CoRh3 (space group Pm-3m) by r2SCAN meta-GGA -> unscreened Drude plasma frequency ħω_p 6.98 eV, energy of the lowest-lying plasmon 8.78 eV, plasmonic FOM (−Re ε/Im ε) at 633 nm 0.80, fraction of incident sunlight absorbed by an opaque specimen 21 %, luminous transmittance of a 10 nm thick film 12 %, average interband ε₂ between 800 and 2500 nm 75
Pd2Ag2Al (space group I4/mmm) by r2SCAN meta-GGA -> unscreened Drude plasma frequency ħω_p 6.76 eV, lowest bare plasma energy over all polarisations 6.34 eV, plasmonic FOM (−Re ε/Im ε) at 633 nm 0.91, fraction of incident sunlight absorbed by an opaque specimen 26 %, luminous transmittance of a 10 nm thick film 40 %, width of the photon-energy range with hyperbolic dispersion 0.00 eV